Computed values

optB88-vdW predicts that a two-dimensional (2D) nanosheet of TiZr2HfS8 [#6] (2 monolayers) has an E_vac − E_VBM of 6.61 eV.